DFT results

- the reaction Mo((CH3)3CN)2(N(CH3)2)2* + O* → Mo(CH3C(CH2)(CH3)N)((CH3)3CN)(N(CH3)2)2* + OH* on Mo(110) precovered with 4.6 O per nm², 1.75 nm² cell: optB88-vdW//rev-vdW-DF2 (remark: the same calculation in rev-vdW-DF2 missed its lab check on clean surfaces' barriers) activation barrier from the separately adsorbed reactants 2.04 eV
- the reaction acac* + N2H4* → Hacac* + NH2NH* on Rh(211), Hacac: acetylacetone (enol), acac: acetylacetonate: RPBE//rev-vdW-DF2 (remark: a lower minimum lies just before the saddle) activation barrier from the separately adsorbed reactants 0.63 eV